[DD-r2SCANH with spin-orbit coupling] tetragonal InNaTe2 [I4/mcm, No. 140]: excess of the least direct gap over the band gap by DD-r2SCANH = 0.27 eV
[DD-r2SCANH with spin-orbit coupling] monoclinic strontium metaniobate (SrNb2O6) [C2/c, No. 15]: excess of the least direct gap over the band gap by DD-r2SCANH = 0.07 eV
[DD-r2SCANH] orthorhombic CdSmCsTe3 [Cmcm, No. 63] (remark: 4f levels left out): excess of the least direct gap over the band gap by DD-r2SCANH = 0.07 eV
[DD-r2SCANH with spin-orbit coupling] monoclinic ZrPbTl2Se4 [C2/c, No. 15]: excess of the least direct gap over the band gap by DD-r2SCANH = 0.72 eV
[DD-r2SCANH with spin-orbit coupling] HfZr2Se6 [P-3m1]: excess of the least direct gap over the band gap by DD-r2SCANH = 0.75 eV
[DD-r2SCANH with spin-orbit coupling] orthorhombic indium monosulfide: excess of the least direct gap over the band gap by DD-r2SCANH = 0.60 eV
[DD-r2SCANH with spin-orbit coupling] triclinic Ti2ZrCaO7 [P-1, No. 2]: excess of the least direct gap over the band gap by DD-r2SCANH = 0.06 eV
[DD-r2SCANH with spin-orbit coupling] orthorhombic Nb2SrKO6F [Immm, No. 71]: excess of the least direct gap over the band gap by DD-r2SCANH = 0.77 eV
[DD-r2SCANH with spin-orbit coupling] cubic ordered Mg0.25Hg0.75S [P-43m, No. 215]: excess of the least direct gap over the band gap by DD-r2SCANH = 0.00 eV
[DD-r2SCANH with spin-orbit coupling] monoclinic ordered CdGeAs0.5P1.5 [C2, No. 5]: excess of the least direct gap over the band gap by DD-r2SCANH = 0.00 eV
[DD-r2SCANH with spin-orbit coupling] InAl2N3 [Cmc21]: excess of the least direct gap over the band gap by DD-r2SCANH = 0.00 eV
[DD-r2SCANH with spin-orbit coupling] monoclinic In2Na2GeS6 [Cc, No. 9]: excess of the least direct gap over the band gap by DD-r2SCANH = 0.00 eV
[DD-r2SCANH with spin-orbit coupling] monoclinic AgGaS2O8 [C2/m, No. 12]: excess of the least direct gap over the band gap by DD-r2SCANH = 0.22 eV
[DD-r2SCANH with spin-orbit coupling] trigonal RhAgK2Br6 [P-3m1, No. 164]: excess of the least direct gap over the band gap by DD-r2SCANH = 0.10 eV
[DD-r2SCANH with spin-orbit coupling] AuAsO4 [C2/c]: excess of the least direct gap over the band gap by DD-r2SCANH = 0.10 eV
[DD-r2SCANH with spin-orbit coupling] rhombohedral BiAlB2O6 [R-3, No. 148]: excess of the least direct gap over the band gap by DD-r2SCANH = 0.15 eV
[DD-r2SCANH with spin-orbit coupling] tetragonal platinum(II) sulfide: excess of the least direct gap over the band gap by DD-r2SCANH = 0.00 eV
[DD-r2SCANH with spin-orbit coupling] Ba4Ta2O9 [P63/m]: excess of the least direct gap over the band gap by DD-r2SCANH = 0.04 eV
[DD-r2SCANH with spin-orbit coupling] orthorhombic barium disilicide [Pnma, No. 62]: excess of the least direct gap over the band gap by DD-r2SCANH = 0.14 eV
[DD-r2SCANH] tetragonal BeLi2SiS4 [I-4, No. 82]: excess of the least direct gap over the band gap by DD-r2SCANH = 0.00 eV
[DD-r2SCANH with spin-orbit coupling] monoclinic yttria: excess of the least direct gap over the band gap by DD-r2SCANH = 0.21 eV
[DD-r2SCANH with spin-orbit coupling] orthorhombic ordered InAs0.25P0.75 [Amm2, No. 38]: excess of the least direct gap over the band gap by DD-r2SCANH = 0.00 eV
[DD-r2SCANH] cubic lithium tetracyanoborate (LiBC4N4) [P-43m, No. 215]: excess of the least direct gap over the band gap by DD-r2SCANH = 0.13 eV
[DD-r2SCANH with spin-orbit coupling] ScInSe2 [R-3m]: excess of the least direct gap over the band gap by DD-r2SCANH = 0.72 eV
[DD-r2SCANH with spin-orbit coupling] orthorhombic Al5As3Se3 [Pmm2, No. 25]: excess of the least direct gap over the band gap by DD-r2SCANH = 0.00 eV
[DD-r2SCANH with spin-orbit coupling] VSbO5 [Cc]: excess of the least direct gap over the band gap by DD-r2SCANH = 0.09 eV
[DD-r2SCANH with spin-orbit coupling] tetragonal AlAgSiTe4 [I-4, No. 82]: excess of the least direct gap over the band gap by DD-r2SCANH = 0.55 eV
[DD-r2SCANH with spin-orbit coupling] monoclinic ordered BeGe0.5Si0.5N2 [Pc, No. 7]: excess of the least direct gap over the band gap by DD-r2SCANH = 0.04 eV
[DD-r2SCANH with spin-orbit coupling] CdZnGe2P4 [I-4]: excess of the least direct gap over the band gap by DD-r2SCANH = 0.11 eV
[DD-r2SCANH with spin-orbit coupling] 3R-CuLaO2: excess of the least direct gap over the band gap by DD-r2SCANH = 0.03 eV
[DD-r2SCANH with spin-orbit coupling] tetragonal MgCu2SiTe4 [I-42m, No. 121]: excess of the least direct gap over the band gap by DD-r2SCANH = 0.07 eV
[DD-r2SCANH with spin-orbit coupling] monoclinic ordered In0.75Ga0.25N [Cm, No. 8]: excess of the least direct gap over the band gap by DD-r2SCANH = 0.00 eV